Calculations on the removal of one surface atom as SiBr4(g) on initially bare Si(111), with adatoms and rest atoms (2×2), after adsorbing 7.8 HBr per nm² (1.53 nm² cell) with RPBE//r²SCAN+rVV10 (remark: not checked against measurements; a rebuilt layer, which a real surface needn't reach; an upper bound) yield a lowest removal energy found among the sites, with any ligands supplied by the surface of -0.38 eV.
Calculations on the removal of one surface atom as GeS(g) on Ge(100)-p(2×2) + 1.6 S/nm², adsorbed on the bare buckled-dimer surface (1.28 nm² cell) with rev-vdW-DF2//r²SCAN+rVV10 (remark: not checked against measurements; a rebuilt layer, which a real surface needn't reach; an upper bound) yield a lowest removal energy found among the sites, with any ligands supplied by the surface of 1.66 eV.